With RPBE//rev-vdW-DF2, we obtain for NHNH(ads) → 2 NH(ads) on Ir(100) an activation barrier from the adsorbed reactant of 0.55 eV and an energy of the transition state relative to the gas-phase reactant of -1.70 eV.

Calculations on the reaction CH3OH* → CH3* + OH* on Ru(0001) precovered with 5.9 Cl per nm² (1.02 nm² cell) with rev-vdW-DF2 (remark: this method missed its lab check on clean surfaces' barriers) yield an activation barrier from the adsorbed reactant of 2.03 eV, a reverse activation barrier from the separately adsorbed products of 2.05 eV, an energy of the transition state relative to the gas-phase reactant of 1.14 eV and an energy of the transition state less that on the clean surface, both relative to the gas of 0.21 eV.

Calculations on the decomposition of surface-bound CH3CH2CH2CH to surface-bound CH3CH2CH2C and hydrogen adatom on Rh(100) with r2SCAN+rVV10//rev-vdW-DF2 (remark: the same calculation in rev-vdW-DF2 missed its lab check) yield an activation barrier from the adsorbed reactant of 0.03 eV.